DFT results

compound; symmetry; case; method; remark; formation energy [eV per atom]; measured
Al1 O1 Zr2; P6₃/mmc; -; r2SCAN; -; -1.55; -
Sc5Co4In; P4/mmm; -; PET-OMat-S (machine-learned potential); -; -0.38; -
Rb2UO4; I4/mmm; -; HSE06; -; -2.76; formation enthalpy -452 kcal/mol, or -2.8001 eV/atom (298 K, solution-reaction calorimetry)
As1 C2 Hf4 S1; P6̄m2; -; PET-OMat-S (machine-learned potential); -; -1.19; -
HfTi3S8; C2/m; -; r2SCAN; -; -1.47; -
Ti2 Zn1 Zr2; Cmmm; -; HSE06; -; -0.02; -
Sr2HfNiO6; P4/mmm; -; PBEsol; -; -2.53; -
Mo3Ru3AgAl; Pmm2; -; HSE06; -; 0.19; -
Ge1 Si3 Sn1; Imm2; -; WC; doubtful: it includes the strain energy of another functional's geometry; 0.09; -
Cs2Mg2Zn6As3P3; Fmm2; Fmm2 order with 57% unlike pairs; WC; doubtful: it includes the strain energy of another functional's geometry; -0.38; -
Co1 Ge1 Ir1 Si3; R3m; -; r2SCAN-L; -; -0.28; -
C₅H₇F₂N₅; Pnma; -; SevenNet-0+D3(BJ) (machine-learned potential); -; -0.46; -
Hg3 Se3 Te4 Zn4; R3m; -; PET-OMAD-S (machine-learned potential); -; -0.32; -
Pd1 Pt5; P4/mmm; -; r2SCAN; -; -0.01; -
B20 cobalt monogermanide; -; -; r2SCAN+rVV10; doubtful: it includes the strain energy of another functional's geometry; -0.08; -
Cu1 Ga1 P2 Se6; P3̄1c; -; rMS-RPBEl; doubtful: it includes the strain energy of another functional's geometry; -0.11; -